formula	symmetry	case	method	remark	substitutional energy [eV]
Ba3Ti4O9	R-3m	Cs substituting for Ba (12-fold site), 1 in 6	r²SCAN	-	2.07
W3TaS5Se3	P3m1	Sb replacing W (SbW) (site 1 of 3), on 1 of 9 sublattice sites	BEEF-vdW	doubtful: it includes the strain energy of another functional's geometry	4.16
O1-nickel(IV) oxide	P-3m1	Se replacing O (SeO), on 1 of 18 sublattice sites	SOGGA	doubtful: it includes the strain energy of another functional's geometry	0.92
ceria (CeO2)	Fm-3m	K substituting for Ce, 1 in 8	r²SCAN	-	13.18
SrPdIn4 intermetallic	P21/m	Au replacing Pd (AuPd), on 1 of 4 sublattice sites	optB88-vdW	doubtful: it includes the strain energy of another functional's geometry	0.41
V6RhCu intermetallic	Pm-3	Pt replacing Rh (Pt_Rh), on 1 of 4 sublattice sites	BEEF-vdW	doubtful: it includes the strain energy of another functional's geometry	-0.37
CdO	P3m1	Al substituting for Cd (site 2 of 6), 1 in 24	BEEF-vdW	doubtful: it includes the strain energy of another functional's geometry	-4.63
Ni2Ag2In5Bi intermetallic	P3m1	Ga replacing In (GaIn) (6-fold site), on 1 of 15 sublattice sites	MS-PBEl	doubtful: it includes the strain energy of another functional's geometry	-0.23
zinc indium sulfide Zn2In2S5	R3m	P replacing S (PS) (next to 1 Zn), on 1 of 20 sublattice sites	r²SCAN+D3(BJ)	-	2.36
Si4GeSn3	Pmm2	Co replacing Si (CoSi) (site 3 of 3), on 1 of 16 sublattice sites	HSE06	doubtful: it includes the strain energy of another functional's geometry	1.36
chalcopyrite copper aluminium ditelluride	-	Ga replacing Cu (GaCu), on 1 of 10 sublattice sites	PET-MAD-S 1.6 (machine-learned potential)	-	1.02
In6AsSb5	P1	Pb substituting for In (site 3 of 6), 1 in 18	LDA	doubtful: it includes the strain energy of another functional's geometry	0.78